DFT results

CoCu₂Zr (I4/mmm), neutral Co-on-Cu antisite (Co_Cu), relative to the pure elements, supercell of 36 atoms by PET-OMat-S (machine-learned potential) -> formation energy E_f 0.14 eV
Ni₉PdPt₂ (P4/mmm), neutral vacancy on the Ni sublattice (V_Ni) (site 3 of 4), relative to the pure elements, supercell of 48 atoms by r2SCAN meta-GGA -> formation energy E_f 1.26 eV